Calculated properties

According to HSE06, the (100) surface of orthorhombic Si2CGe (Fmm2) (7.0 Å film) has an ionization energy of 5.4 eV.
According to r2SCAN, the (010) surface of monoclinic InGaBP3 (Cm) (7.3 Å film) has an ionization energy of 5.4 eV.
According to HSE06+D3, a sheet of AsSe2 (C2/m) (2 layers) (remark: doubtful) has an ionization energy of 5.2 eV.
According to HISS+SOC, a two-dimensional structure of monoclinic RhSbSe4 (C2/m) (1 layer) has an ionization energy of 6.5 eV.
At the HSE06 level, the (11-20) surface of rhombohedral Zn5SSe3Te (R3m) (6.0 Å film) shows an ionization energy of 6.2 eV.
At the HSE06 level, the (11-20) surface of hexagonal BaCuBi (P-6m2) (4.6 Å film) shows an ionization energy of 3.3 eV.
According to r²SCAN+rVV10, the (100) surface of Pb3Sn2SSe4 (I4/mmm) (8.5 Å film) has an ionization energy of 4.6 eV.
At the HSEsol level, the (11-20) surface of trigonal MgPbSnSe3 (P3m1) (6.2 Å film) shows an ionization energy of 4.9 eV.
At the PBEsol level, the (11-20) surface of SnGe4Se2Te3 (R3m) (4.1 Å film) shows an ionization energy of 4.6 eV.
According to PBEsol, the (100) surface of orthorhombic RbBa2TaO5 (Immm) (6.1 Å film) has an ionization energy of 3.5 eV.
According to LDA, the (11-20) surface of rhombohedral NaRhSe2 (R-3m) (7.6 Å film) has an ionization energy of 4.6 eV.
At the HSE06 level, the (110) surface of tetragonal germanium(II) telluride (P4/m) (13.8 Å film) shows an ionization energy of 4.5 eV.